First-principles data

pristine (-111) facet of m-ZrO2, surface Zr atom (bonded to 7 O, and to Cl of the adsorbate; 1.4 Å below the adsorbate-free surface's top heavy atom) beside the adsorbed product of the step HfCl3* → HfCl2* + Cl* (earlier: HfCl4 dissociates at its bond to Cl), coverage 0.75 × 10¹⁴ cm⁻² by r2SCAN+rVV10 (remark: the product may have lower forms) → shortest bond length Zr-O 2.00 Å, longest bond length Zr-O 2.38 Å, bond length Zr-Cl (to the adsorbate) 3.14 Å